compound	symmetry	case	functional	remark	result
ordered Hf$_{0.5}$Zr$_{0.5}$O$_2$	No. 7	complex of an Y atom occupying a Hf lattice site and a Sc atom occupying a Hf lattice site, polar orthorhombic phase, Hf and Zr in alternate (001) planes, charge -1, spin 1/2, about C1 symmetry, nucleus: O with 2 Hf at 2.05 to 2.13 Å and 1 Zr at 2.17 Å, 4.96 Å from the atom with the most spin	DFT-HSE06	this charge is never the stable one	smallest-magnitude principal value of the ¹⁷O hyperfine tensor 0.31 MHz; ¹⁷O HFC principal value A$_{ii}$ (second largest in magnitude) 0.46 MHz; ¹⁷O principal hyperfine coupling constant (largest in magnitude) -12.5 MHz; core contribution to the ¹⁷O Fermi contact term 3.54 MHz
interstitial O near the interface of HfSiO4 on Si(001)	-	0.8 Å into the amorphous HfSiO4 from interface 2, the lower (001) face of Si against HfSiO4, bonded to 2 Hf at charge 0, bonded to 1 Hf + 1 Si at charge -2	DFT-HSE06	one site in one model; includes a wider rearrangement of the stack; the defect moves or rebonds away from this site; its depth differs with its charge; this method missed its lab check; includes rebonding	ΔQ (0/-2) 33.9 amu^½ Å
YAl3N4	Cm	Gd on Al's site, an ordered alloy, on the 2a site with 4 N neighbours at a mean 1.96 Å, with the pure elements as reservoirs	rev-vdW-DF2 with HSE06 band edges	not converged with the cell's size; the guest's 4f shell is frozen; not checked against measurements	energy of defect formation with the Fermi level at the gap centre 0.16 eV; ground-state defect charge for E$_F$ − E$_V$ = E$_g$/2 0.00 e
wet-chemical oxidation of the Ge–Ge bond in the germanium model Ge(GeH$_3$)(OH)$_2$-GeH$_3$ with aqueous Br$_2$ as the oxidant	-	3 additional explicit water molecules, 1 M etchant, single-step oxidation	ωB97M-V/C-PCM//B3LYP-D4	this method missed its lab check	ΔG(separated reactants → reactant complex) at 25 °C 21.0 kJ/mol; ΔG‡ (separated-reactant reference), 2 Ge-Br bonds form while Ge-Ge and Br-Br break, 25 °C 82.9 kJ/mol; G$_{rel}$ of the product complex (25 °C, reference: infinitely separated reactants) -227.4 kJ/mol
reaction of adsorbed MoO$_2$Cl$_2$ with adsorbed Si to give adsorbed MoO$_2$Cl and adsorbed SiCl on Mo(321) pre-covered with 5.4 Si atoms per nm²	-	1.11 nm² of surface per periodic cell	rev-vdW-DF2	this method missed its lab check on clean surfaces' barriers; the barrier may be too low, as DFT didn't follow the whole path	change in transition-state energy from the clean surface, with both energies relative to the gas 3.13 eV
product complex of the gas-phase protolysis ScCp2Cl + HI → ScCp2I + HCl	-	multiplicity = 1	ωB97X-D3(BJ)	-	molar entropy at 298 K and 1 bar referenced to the isolated reactants -150.2 J/(mol K); Hirshfeld group charge Q of the atoms originating from the first reactant 0.15 e
clean Ru(0001) surface	-	one impact of a neutral 5 eV Cl atom, incident perpendicular to a 0 K slab, targeted 0.1 Å from the uppermost Ru atom, undeflected path passing 0.10 Å from a top Ru atom and 1.48 Å from one 2.0 Å below the top, depths positive below and negative above the uppermost host atom	r2SCAN molecular dynamics	one trajectory, not a mean	E$_{kin}$,proj(t = 1.3 fs) 6.75 eV; E$_{kin}$,proj(t = 11.4 fs) 7.82 eV; E$_{kin}$,proj(t = 20.8 fs) 8.16 eV; E$_{kin}$,proj(t = 32.2 fs) 0.20 eV; E$_{kin}$,proj(t = 38.4 fs) 1.56 eV; E$_{kin}$,proj(t = 55.9 fs) 2.31 eV
Zr on Ta's site in amorphous Ta50Si20N30	-	mean over sites	RPBE on r2SCAN geometries	not checked against measurements; a learned potential made the glass	ΔE$_{sub}$, reference: bulk Zr, bulk Ta -0.80 eV
amorphous Ga-Zn oxide (Ga:Zn = 1:2)	-	Ga atom (bonded to 4 O at 1.79 to 1.89 Å), defect-free, quenched sample 6	HSE06 on r2SCAN geometries	such values missed their lab check; a learned potential made the glass; the sign means little, as η is near 1	gallium-71 quadrupolar coupling C_Q -19.1 MHz
OH/H-terminated Ge(100)-(2×1) (one of each per dimer, all OH on the same side of the dimer row)	-	N atom (in C6H18N3Sn; bonded to 2 C and Sn; one of 3 alike) of the adsorbed product of the step O-H* + Sn(NMe2)4 → O-Sn(NMe2)3* + HNMe2, 0.78 nm⁻² coverage	r2SCAN ΔSCF on r2SCAN+rVV10 geometries	its lab check passed, but had no case like this; the product may have lower forms	N 1s BE (vs. E$_{vac}$ of the adsorbate-free surface, one-point calibration to experiment) 403.06 eV
a-In-Ga-O (cation ratio In:Ga = 1:1)	-	O atom (bonded to 2 In and 1 Ga; 3.52 Å from the defect) at an O vacancy (charge 0; the missing O was bonded to 2 In and 2 Ga; nearest metals In at 2.0 Å, Ga at 2.0 Å, Ga at 2.4 Å, In at 2.9 Å and In at 3.4 Å)	DFT-r2SCAN	such values missed their lab check; a learned potential made the glass	C_Q (e²qQ/h) of ¹⁷O 6.15 MHz; electric field gradient asymmetry parameter 0.01
P-doped CdTe (F-43m, 2.3×10²⁰ cm⁻³, 1.56% of Te sites substituted)	-	neutral dopants in a periodic supercell, lattice constants fixed at the undoped r2SCAN+rVV10 values, without SOC	DFT-r2SCAN	not checked against measurements	cell volume times rms matrix element of the dopant potential between valence states separated by 0.42 Å⁻¹ and lying 0.12 eV from the band edge 44 eV Å³
elementary step MoI$_4$* → MoI$_3$* + I* on the Si termination of tetragonal MoSi$_2$(112) at 19.4 nm⁻² Mo precoverage	-	1.24 nm² of surface per periodic cell	r2SCAN+rVV10//rev-vdW-DF2	the same calculation in rev-vdW-DF2 missed its lab check on clean surfaces' barriers; the surface itself rearranges; the layer rearranges into a lower form than its reference; an adsorbed state may be short-lived; it may split as it lands; the barrier may be too high, as the path starts above the reactants' lowest state; only an estimate, as no saddle converged; further bonds break past the saddle	activation energy from the adsorbed reactant 0.42 eV
interstitial H near the interface of amorphous Al2O3 on ZnO(11-20)	-	4.2 Å into the amorphous Al2O3 from interface 2, bonded to 1 O at charge +1, bonded to 1 Al at charge -1	DFT-r2SCAN	one site in one model; shallow levels aren't counted; includes a wider rearrangement of the stack	thermodynamically stable charge state for all Fermi levels in the ZnO gap 1 e
IrCl3 + HN(CH3)2 → Ir(N(CH3)2)Cl2 + HCl (protonolysis, gas phase)	-	-	PW6B95-D3(BJ)//ωB97X-D3(BJ)	the same calculation in ωB97M-V missed its lab check on activation energies; strong spin-orbit coupling is left out	enthalpy of activation at 298 K (triplet pathway, from separated reactants) -22.6 kJ/mol
barium-doped Hf$_{0.5}$Zr$_{0.5}$O$_2$, antipolar orthorhombic phase (Pbca), 3.12% of cation sites doped, 1.56% of oxygen sites vacant as compensation	-	film constrained in plane to the (001) net of the polar phase, biaxially strained by +1%, own lowest-energy orientation, alloy modeled by one Zr$_{16}$Hf$_{15}$BaO$_{63}$ SQS	DFT-PBEsol	not checked against measurements	relative energy (polar Pca2_1 film = 0) -19.0 meV per formula unit